Computed values

| formula | symmetry | case | method | remark | result | observed |
|---|---|---|---|---|---|---|
| AlCu₄Ca | Cmmm | element: Ca | DFT-r2SCAN | - | principal EFG component Vzz at Ca 2.15 10²¹ V/m²; EFG asymmetry parameter η at Ca 0.28; ⁴³Ca quadrupolar coupling constant 2.12 MHz; highest ⁴³Ca NQR frequency 0.45 MHz | - |
| Ni₂CoMo | I4/mmm | - | DFT-PBEsol | - | heat of formation -0.1 eV/atom | - |
| Hg₆CaCl₈ | R-3 | - | r²SCAN+rVV10 | - | theoretical Eg^dir 2.94 eV | - |
| NbO2(ClO2) | P21 | - | r²SCAN+rVV10 | - | ρ 3.72 g/cm3; energy relative to competing phases 223 meV per atom; cohesive energy per atom 4.79 eV/atom | - |
| Sn₂Ca | P6₃mc | - | DFT-r2SCAN | - | heat of formation -0.5 eV/atom | - |
| LiTbW2O8 | P2 | - | DFT-HSE06 | 4f levels left out | theoretical Eg^dir 5.15 eV | - |
| V₆Zn₁₇O₃₂ | P-1 | - | a learned potential, at 300 K with vibrations, on a structure that the potential relaxed and DFT didn't | - | vibrationally corrected equilibrium volume at 300 K (machine learning interatomic potential) 10.94 Å^3/atom | - |
| antiperovskite InMn₃N | - | - | r²SCAN, from the Fermi surface | - | mean plasma frequency 4.32 eV | - |
| GaRu₇Si₅P | P2₁2₁2₁ | - | DFT-r2SCAN | - | total magnetic moment per atom 0.0 Bohr magnetons per atom | - |
| AgNa₅Te₃ | I-4m2 | - | DFT-PBEsol | - | heat of formation -0.7 eV/atom | - |
| fluorite cadmium fluoride | Fm-3m | - | r²SCAN+rVV10 | - | ρ 6.47 g/cm3; energy relative to competing phases -869 meV per atom; cohesive energy per atom 3.56 eV/atom | density 6.382 g/cm³ (293 K), cohesive energy 229.8 kcal/mol |
| zirconyl sulfate | Cmc2₁ | - | r²SCAN+D4 | - | minimum optical vibrational frequency 73 cm^-1; highest zone-centre phonon wavenumber with the longitudinal-optical (LO) correction 1276 cm^-1; combined spectral width of the hyperbolic regions 664 cm^-1; lowest IR-active phonon frequency 90 cm^-1 | - |